| Formula | Symmetry | System | Method | Result |
|---|---|---|---|---|
| theta-Al2O3 | - | Si-for-Al substitution neighboring an O vacancy, charge 0, spin 1/2, on the Al site with 4 O at a mean 1.77 Å and the O site with 3 Al at a mean 1.79 Å, about C1 symmetry, nucleus: O with 1 Si at 1.70 Å and 2 Al at 1.88 to 1.94 Å, 4.27 Å from the atom with the most spin | HSE | isotropic ¹⁷O hyperfine constant A_iso -45.6 MHz; ¹⁷O anisotropic HFCC A_aniso (A∥ = A_iso + 2A_aniso) -4.80 MHz; Voronoi atomic spin population ρ 0.031 electrons; PAW-sphere s spin population of the atom 0.005 electrons; l = 1 component of the spin population in the atom's PAW sphere 0.018 electrons |
| monoclinic ZrO2 | - | Cl-for-O substitution neighboring a N-for-O substitution, charge +3, spin 1/2, on the O site with 3 Zr at a mean 2.09 Å and the O site with 3 Zr at a mean 2.09 Å, about C1 symmetry, nucleus: O with 3 Zr at 2.09 to 2.19 Å, 2.68 Å from the atom with the most spin | HSE | isotropic ¹⁷O hyperfine constant A_iso -2.54 MHz; ¹⁷O anisotropic HFCC A_aniso (A∥ = A_iso + 2A_aniso) -3.61 MHz; eQV_zz/h at the ¹⁷O nucleus 0.82 MHz; ηQ 0.63; Voronoi atomic spin population ρ 0.022 electrons; l = 1 component of the spin population in the atom's PAW sphere 0.017 electrons |
| monoclinic HfO2 | P21/c | Lu on Hf's site next to Sn on Hf's site, charge +1, spin 1, about C1 symmetry, nucleus: O with 2 Hf at 2.12 to 2.21 Å and 1 Lu at 2.23 Å, with the most spin | DD-PBE0 on HSE06 geometries | isotropic ¹⁷O hyperfine constant A_iso -20.7 MHz; ¹⁷O anisotropic HFCC A_aniso (A∥ = A_iso + 2A_aniso) -57.8 MHz; eQV_zz/h at the ¹⁷O nucleus -13.7 MHz; Voronoi atomic spin population ρ 0.771 electrons |